Compound	Space group	Functional	Formation enthalpy [eV per atom]
ordered Sn0.5Ge0.5Se0.5Te0.5	R3m	SevenNet-l3i5 (machine-learned potential)	-0.27